r²SCAN predicts that orthorhombic La2Cu8AlIn [Immm] has a formation energy of -0.25 eV per atom.
SevenNet-0 (machine-learned potential) predicts that CaPb3Ge2O8 [C2] has a formation energy of -1.72 eV per atom.
DFT-LDA predicts that Ti3CN2 [Cmcm] (remark: doubtful: it includes the strain energy of another functional's geometry) has a formation energy of -1.84 eV per atom.
DFT-LDA gives monoclinic Ga2AlAsTe3 [Cm] (remark: doubtful: it includes the strain energy of another functional's geometry) a formation energy of -0.29 eV per atom.
DFT-LDA gives orthorhombic Sr2Au2Ge3 [Cmcm] (remark: doubtful: it includes the strain energy of another functional's geometry) a formation energy of -0.62 eV per atom.
r²SCAN gives rhombohedral PdNi2RhO6 [R3] (remark: doubtful: two programs disagree under PBEsol) a formation energy of -0.94 eV per atom.
r2SCAN+rVV10 predicts that tetragonal Ti2Au [I4/mmm] (remark: doubtful: it includes the strain energy of another functional's geometry) has a formation energy of -0.39 eV per atom.
HSE predicts that rhombohedral potassium metathioborate [R-3c] has a formation energy of -0.95 eV per atom.
GGA-PBEsol predicts that Rh3Sn4 [R-3m] has a formation energy of -0.42 eV per atom.
SevenNet-0 (machine-learned potential) predicts that rhombohedral Ga2AlBAs4 [R3m] has a formation energy of -0.17 eV per atom.
r2SCAN+rVV10+SOC gives tetragonal Hf3ZrC4 [P4/mmm] (remark: doubtful: it includes the strain energy of another functional's geometry) a formation energy of -1.14 eV per atom.
AM05 gives tetragonal PtAu4 [I4/m] (remark: doubtful: it includes the strain energy of another functional's geometry) a formation energy of 0.04 eV per atom.
MACE-MPA-0 (machine-learned potential) gives TaRuCu2Pt2 [Imm2] a formation energy of -0.12 eV per atom.
HSE predicts that cubic zirconium vanadate [Pa-3] has a formation energy of -2.81 eV per atom.
LAK gives HfZrIr6B [F-43m] (remark: doubtful: it includes the strain energy of another functional's geometry) a formation energy of -0.93 eV per atom.
r2SCAN+SOC predicts that orthorhombic WHg2TlF6 [Immm] has a formation energy of -1.98 eV per atom.
DFT-LDA gives monoclinic Cs3RbAg2Bi2 [Pm] (remark: doubtful: it includes the strain energy of another functional's geometry) a formation energy of -0.35 eV per atom.
HSE predicts that triclinic Co4Pt6Ni2CuAu3 [P1] (remark: doubtful: it includes the strain energy of another functional's geometry) has a formation energy of -0.19 eV per atom.
HSE predicts that Ti4TaNbP2 [Amm2] has a formation energy of -0.92 eV per atom.
MACE-MPA-0 (machine-learned potential) gives orthorhombic Ca2Zn2SO3 [Pmm2] a formation energy of -1.86 eV per atom.
PET-MAD-S 1.6 (machine-learned potential) predicts that orthorhombic Nb3VMo2Si4 [Amm2] has a formation energy of -0.56 eV per atom.
WC gives monoclinic AlBiS2 [P2/c] (remark: doubtful: it includes the strain energy of another functional's geometry) a formation energy of -0.89 eV per atom.
r²SCAN gives tetragonal LuB2C2 [P4/mbm] a formation energy of -0.53 eV per atom.
GGA-PBEsol predicts that tetragonal TaAuAg [P4/nmm] has a formation energy of -0.10 eV per atom.
HSE gives monoclinic Zn2Sn2PBiSb2 [C2] (remark: doubtful: it includes the strain energy of another functional's geometry) a formation energy of -0.09 eV per atom.
r2SCAN+SOC gives orthorhombic ZrAuAl2 [Cmcm] (remark: doubtful: it includes the strain energy of another functional's geometry) a formation energy of -0.62 eV per atom.
optPBE-vdW predicts that tetragonal Zr3Co2Cu [P4/mmm] (remark: doubtful: it includes the strain energy of another functional's geometry) has a formation energy of -0.27 eV per atom.
r²SCAN gives Zr2TiPd4Sb4 [I-42m] a formation energy of -0.78 eV per atom.
r²SCAN predicts that orthorhombic Co3Ni3Cu10 [Cmmm] has a formation energy of 0.11 eV per atom.
HSE gives hexagonal Y2RhGa3 [P63/mmc] (remark: doubtful: it includes the strain energy of another functional's geometry) a formation energy of -0.88 eV per atom.
BEEF-vdW predicts that monoclinic Sr3In4Al2 [C2/m] (remark: doubtful: it includes the strain energy of another functional's geometry) has a formation energy of -0.32 eV per atom.
r2SCAN+SOC predicts that monoclinic Ti2TaW2Mo4 [C2/m] (remark: doubtful: it includes the strain energy of another functional's geometry) has a formation energy of -0.12 eV per atom.